Compound	Space group	System	Method	Remark	Net moment [μB per atom]	observed
MnPt3Ni4	P4/mmm, tetragonal	-	LDA	not the ground state; doubtful: the cell isn't fully relaxed	0.30	-
Fe5Pt4Ni	P4/mmm, tetragonal	-	WC	-	1.63	-
Hf2FeN	R-3m, rhombohedral	-	mBEEF	-	0.33	-
TiWMoCo	Imm2, orthorhombic	-	r2SCAN	-	0.39	-
CrMn2I6	C2/m	-	HSE03	-	1.56	-
CoAg2Ni6Cu6	Fmm2, orthorhombic	-	PBEsol	-	0.29	-
Fe2Pt2PdNi	P4mm	-	PBEsol+SOC	-	1.22	-
EuNi4Sb2	R-3m, rhombohedral	-	HSE06	-	1.22	-
CoAuAgIn	I-4m2, tetragonal	under an applied pressure of 6 GPa	SCAN	-	0.00	-
SrMnNiGe2	F222, orthorhombic	ordered I-4m2 structure	HSE06	-	0.73	-
AuCo5Sn6	P-3m1	-	LDA	-	0.00	-
FePd7	Fm-3m	+1.5% biaxial strain in the (110) plane	r2SCAN	-	0.74	-
BaYCo2O5	P4/mmm, tetragonal	FM spin arrangement	MGGAC	-	0.62	-
lanthanum ferrite	R-3c, rhombohedral	magnetic configuration: parallel	SCAN+rVV10	-	0.83	LaFeO3 (orthorhombic perovskite, Pnma): saturation moment per atom = 0.0088 μB (single crystal, in a saturating field, weak ferromagnetic moment of canted antiferromagnet)
Sc3HfCo4	Pmmm, orthorhombic	-	r2SCAN	-	0.20	-
Ag2CoSnS4	I-4, tetragonal	under biaxial strain of +1% in the (001) plane	r2SCAN	-	0.00	-
FeCo4Sn5	P4/mmm	-	PBEsol	-	0.37	-
CrInTe4	P2/m, monoclinic	[010] axis strained uniaxially by -3%	M06-SX	-	0.00	-
Fe5Pt3	I4/mmm, tetragonal	in the Fe5Co3 lattice	r2SCAN	-	1.98	-
Sr2IrInO6	C2/m, monoclinic	under biaxial strain of -0.75% in the (001) plane	PBEsol	-	0.20	-
LaFe2Sn	P63/mmc, hexagonal	in the LaFe2Ge lattice	HSE06	-	1.03	-
neptunium nitride	P63/mmc, hexagonal	-	HSE06	-	2.00	NpN (NaCl type, Fm-3m): saturation moment per atom = 0.7 μB (extrapolated to 0 K)
HfMnTe4	P-3m1, trigonal	-	MGGAC	-	0.50	-
BaOsF6	R-3m, rhombohedral	under an applied pressure of 5 GPa	HSE06	-	0.25	-